{"formula": "ordered Ga0.5Al0.5Te0.125Se0.375S0.5", "sg": "P3m1, no. 156", "xc": "PET-OMat-S+D3(BJ) (machine-learned potential)", "average volume per atom [Å3/atom]": 24}
{"formula": "MgZr3", "sg": "P4/mmm", "xc": "mBEEF", "density of states within about 0.4 eV of the Fermi energy [states/eV per atom]": 0.972}